* monoclinic ZrO2 (space group P21/c), La on Zr's site next to Ti on Zr's site, charge -2, spin 1/2, about C1 symmetry, nucleus: La with 7 O at 2.27 to 2.48 Å, part of the defect, 3.8 Å from the atom with the most spin: hybrid DFT (HSE06) (remark: hardly checked against measurements for such a metal; the isotropic part lacks core polarization) principal ¹³⁹La hyperfine value (smallest in size) 4.96 MHz, principal ¹³⁹La hyperfine value (middle in size) 5.30 MHz, principal ¹³⁹La hyperfine value (largest in size) 6.72 MHz
* HZO (space group No. 7), F$_{O}$-La$_{Hf}$ associate, polar orthorhombic phase, Hf and Zr in alternate (001) planes, charge -1, spin 1/2, on the O site with 1 Hf and 2 Zr at a mean 2.11 Å, about C1 symmetry, nucleus: La with 7 O at 2.21 to 2.82 Å and 1 F at 2.44 Å, part of the defect, 3.83 Å from the atom with the most spin: hybrid DFT (HSE06) (remark: hardly checked against measurements for such a metal; the isotropic part lacks core polarization) principal ¹³⁹La hyperfine value (smallest in size) -0.41 MHz, principal ¹³⁹La hyperfine value (middle in size) 0.63 MHz, principal ¹³⁹La hyperfine value (largest in size) -0.87 MHz
* monoclinic hafnium oxide, La$_{Hf}$-W$_{Hf}$ associate, charge -2, spin 3/2, about C1 symmetry, nucleus: La with 7 O at 2.24 to 2.48 Å, part of the defect, 3.83 Å from the atom with the most spin: hybrid DFT (HSE06) (remark: hardly checked against measurements for such a metal; the isotropic part lacks core polarization) principal ¹³⁹La hyperfine value (smallest in size) 2.67 MHz, principal ¹³⁹La hyperfine value (middle in size) 3.56 MHz, principal ¹³⁹La hyperfine value (largest in size) 4.15 MHz
* hexagonal lanthanum oxide, Ge$_{La}$-Va$_{La}$ associate, charge -1, spin 1/2, about C1 symmetry, nucleus: La with 7 O at 2.34 to 2.71 Å, 2.71 Å from the atom with the most spin: hybrid DFT (HSE06) (remark: this charge is never the stable one; the isotropic part lacks core polarization) principal ¹³⁹La hyperfine value (smallest in size) -15.3 MHz, principal ¹³⁹La hyperfine value (middle in size) -16.6 MHz, principal ¹³⁹La hyperfine value (largest in size) -17.8 MHz
* ZrSiO4 (space group I41/amd), La on Zr's site next to a vacancy of O, charge 0, spin 1/2, about Cs symmetry, nucleus: La with 7 O at 2.31 to 2.45 Å, part of the defect, 3.62 Å from the atom with the most spin: hybrid DFT (HSE06) (remark: this charge is never the stable one; the isotropic part lacks core polarization) principal ¹³⁹La hyperfine value (smallest in size) 77.3 MHz, principal ¹³⁹La hyperfine value (middle in size) 78.9 MHz, principal ¹³⁹La hyperfine value (largest in size) 155 MHz